| Compound | Case | Theory | Nearest-neighbour O–Ru spacing (minimum) [angstrom] | Bader charge qB of the O impurity [e] | Atomic volume of the O solute (Voronoi) [Å3] |
|---|---|---|---|---|---|
| hcp Ru asymmetric 22° GB (10 -9 -1 7)/(5 -11 6 7) with interstitial O | MLFF-screened site, rank 85 out of 136 counting from the most stable, areal solute concentration 0.84 atoms/nm² | r2SCAN | 2.01 | -0.97 | 11.5 |